* amorphous In-Ga-O with In:Ga = 2:1, In atom (with a share of the trapped electrons; neighbours O at 2.17, 2.17, 2.24, 2.27 and 2.33 Å; H at 2.38 Å; nearest metal In at 3.09 Å; 1.96 Å from the defect) at an O vacancy holding one H (charge -1; as H on metal; the missing O was bonded to 2 In and 2 Ga; nearest metals In at 1.6 Å, In at 2.0 Å, Ga at 2.2 Å, Ga at 3.0 Å and Ga at 3.3 Å): r2SCAN meta-GGA (remark: not checked against measurements; a learned potential made the glass; it may ionize in a larger cell; metals trap two of the electrons, and in HSE06 such forms are almost never as stable as charge +1; includes a lasting rearrangement of the glass; without the cell's charged background, about 0.2 eV higher per unit of positive charge; with the core hole its sign may differ) In 1s BE shift (initial state only) vs. mean In BE of the defect-free film 0.18 eV, initial-state indium 1s core-electron binding energy minus that of the same atom without the defect 0.58 eV
* amorphous In-Ga-Zn oxide (In:Ga:Zn = 10:1:1), In atom (bonded to 5 O; 3.47 Å from the defect) at an O vacancy (charge 0; the missing O was bonded to 2 Ga and 1 Zn; nearest metals Ga at 1.5 Å, Ga at 1.7 Å, Zn at 2.1 Å, Ga at 3.2 Å and In at 3.5 Å): r2SCAN meta-GGA (remark: not checked against measurements; a learned potential made the glass; it may ionize in a larger cell; with the core hole its sign may differ) In 1s BE shift (initial state only) vs. mean In BE of the defect-free film 0.06 eV, initial-state indium 1s core-electron binding energy minus that of the same atom without the defect 0.01 eV
* a-InGaZnO (In:Ga:Zn = 4:1:1), In atom (neighbours O at 2.14, 2.16, 2.17, 2.22, 2.26 and 2.48 Å; nearest metal Zn at 3.18 Å), defect-free, quenched sample 7: r2SCAN meta-GGA (remark: not checked against measurements; a learned potential made the glass) In 1s BE shift (initial state only) vs. mean In BE of the defect-free film 0.65 eV
* amorphous In-Zn-O with In:Zn = 1:5, In atom (bonded to 5 O; 3.62 Å from the defect) at interstitial H (charge -1; as H on metal; nearest metals Zn at 1.7 Å, Zn at 1.8 Å, Zn at 2.2 Å, Zn at 2.7 Å and Zn at 2.7 Å): r2SCAN meta-GGA (remark: not checked against measurements; a learned potential made the glass; usually not the lowest form at this charge; without the cell's charged background, about 0.2 eV higher per unit of positive charge; with the core hole its sign may differ) In 1s BE shift (initial state only) vs. mean In BE of the defect-free film 0.16 eV, initial-state indium 1s core-electron binding energy minus that of the same atom without the defect -0.05 eV
* amorphous In-Zn-O with In:Zn = 5:1, In atom (neighbours O at 2.02, 2.07, 2.09 and 2.13 Å; nearest metal In at 3.20 Å; 3.0 Å from the defect) at interstitial H (charge +1; as a hydroxyl; nearest metals Zn at 2.4 Å, In at 2.7 Å, In at 2.8 Å, In at 3.0 Å and In at 3.5 Å): r2SCAN meta-GGA (remark: not checked against measurements; a learned potential made the glass; without the cell's charged background, about 0.2 eV higher per unit of positive charge; with the core hole its sign may differ) In 1s BE shift (initial state only) vs. mean In BE of the defect-free film 0.41 eV, initial-state indium 1s core-electron binding energy minus that of the same atom without the defect 0.77 eV
* amorphous In-Zn-O with In:Zn = 1:1, In atom (bonded to 4 O; 3.74 Å from the defect) at an O vacancy (charge 0; the missing O was bonded to 3 In and 1 Zn; nearest metals Zn at 1.6 Å, In at 2.0 Å, In at 2.0 Å, In at 2.9 Å and In at 3.1 Å): r2SCAN meta-GGA (remark: not checked against measurements; a learned potential made the glass; with the core hole its sign may differ) In 1s BE shift (initial state only) vs. mean In BE of the defect-free film -0.07 eV, initial-state indium 1s core-electron binding energy minus that of the same atom without the defect -0.07 eV
* amorphous In-Ga-O with In:Ga = 1:2, In atom (bonded to 5 O; 3.91 Å from the defect) at an O vacancy holding one H (charge +1; as H on metal; the missing O was bonded to 1 In and 2 Ga; nearest metals Ga at 1.7 Å, In at 2.0 Å, Ga at 2.6 Å, Ga at 3.3 Å and In at 3.4 Å): r2SCAN meta-GGA (remark: not checked against measurements; a learned potential made the glass; without the cell's charged background, about 0.2 eV higher per unit of positive charge; with the core hole its sign may differ) In 1s BE shift (initial state only) vs. mean In BE of the defect-free film -0.02 eV, initial-state indium 1s core-electron binding energy minus that of the same atom without the defect 0.11 eV
* a-InGaZnO (In:Ga:Zn = 1:4:1), In atom (with a share of the trapped electrons; neighbours O at 2.19, 2.22, 2.23, 2.37 and 2.49 Å; nearest metal Zn at 2.61 Å; 3.01 Å from the defect) at interstitial H (charge -1; as a hydroxyl; nearest metals Ga at 2.2 Å, Ga at 2.7 Å, Ga at 2.7 Å, Ga at 2.8 Å and In at 3.0 Å): r2SCAN meta-GGA (remark: not checked against measurements; a learned potential made the glass; metals trap two of the electrons, and in HSE06 such forms are almost never as stable as charge +1; includes a lasting rearrangement of the glass; without the cell's charged background, about 0.2 eV higher per unit of positive charge; with the core hole its sign may differ) In 1s BE shift (initial state only) vs. mean In BE of the defect-free film -0.36 eV, initial-state indium 1s core-electron binding energy minus that of the same atom without the defect 0.09 eV
* a-InGaZnO (In:Ga:Zn = 2:1:3), In atom (neighbours O at 2.15, 2.18, 2.20 and 2.21 Å; H at 1.74 Å; nearest metal Zn at 3.00 Å; 1.74 Å from the defect) at an O vacancy holding two H (charge 0; as two H on metals; the missing O was bonded to 4 In; nearest metals In at 2.2 Å, In at 2.3 Å, In at 2.4 Å, In at 2.8 Å and Zn at 3.0 Å): r2SCAN meta-GGA (remark: not checked against measurements; a learned potential made the glass; with the core hole its sign may differ) In 1s BE shift (initial state only) vs. mean In BE of the defect-free film 0.17 eV, initial-state indium 1s core-electron binding energy minus that of the same atom without the defect 0.33 eV
* a-InGaZnO (In:Ga:Zn = 1:2:1), In atom (bonded to 5 O; 3.96 Å from the defect) at interstitial H (charge +1; as a hydroxyl; nearest metals Ga at 2.5 Å, Ga at 2.5 Å, Zn at 2.9 Å, In at 3.0 Å and In at 4.0 Å): r2SCAN meta-GGA (remark: not checked against measurements; a learned potential made the glass; includes a lasting rearrangement of the glass; without the cell's charged background, about 0.2 eV higher per unit of positive charge; with the core hole its sign may differ) In 1s BE shift (initial state only) vs. mean In BE of the defect-free film 0.24 eV, initial-state indium 1s core-electron binding energy minus that of the same atom without the defect -0.01 eV
* amorphous In-Zn-O with In:Zn = 1:3, In atom (bonded to 5 O; to 6 O without the defect; 3.79 Å from the defect) at interstitial H (charge +1; as a hydroxyl; nearest metals Zn at 2.3 Å, Zn at 2.5 Å, In at 2.6 Å, In at 2.9 Å and Zn at 2.9 Å): r2SCAN meta-GGA (remark: not checked against measurements; a learned potential made the glass; includes a lasting rearrangement of the glass; without the cell's charged background, about 0.2 eV higher per unit of positive charge; with the core hole its sign may differ) In 1s BE shift (initial state only) vs. mean In BE of the defect-free film -0.10 eV, initial-state indium 1s core-electron binding energy minus that of the same atom without the defect -0.07 eV
* a-InGaZnO (In:Ga:Zn = 1:3:6), In atom (with a share of the trapped electrons; neighbours O at 2.12, 2.42 and 2.55 Å; H at 1.90 Å; nearest metal Ga at 2.74 Å; 1.69 Å from the defect) at an O vacancy with one H 2.4 Å away (charge -1; as H on metal; the missing O was bonded to 2 In, 1 Ga and 1 Zn; the metals nearest to the vacant site are In at 1.7 Å, Ga at 1.9 Å, Zn at 2.3 Å, In at 2.6 Å and Zn at 3.4 Å): r2SCAN meta-GGA (remark: not checked against measurements; a learned potential made the glass; it may ionize in a larger cell; metals trap two of the electrons, and in HSE06 such forms are almost never as stable as charge +1; without the cell's charged background, about 0.2 eV higher per unit of positive charge; with the core hole its sign may differ) In 1s BE shift (initial state only) vs. mean In BE of the defect-free film 0.22 eV, initial-state indium 1s core-electron binding energy minus that of the same atom without the defect -0.23 eV